{"formula": "Ru5NbTi4", "sg": "P4/m", "case": "substitutional tantalum impurity at the titanium site, 1 in 12", "xc": "GGA-PBE", "density of states within about 0.4 eV of the Fermi level [states/eV per atom]": 0.511}
{"formula": "Ni3Mo", "sg": "Pmmn", "case": "(100) surface, 6.4 Å film", "xc": "WC", "remark": "doubtful: it includes the strain energy of another functional's geometry", "surface energy [J/m²]": 2.6}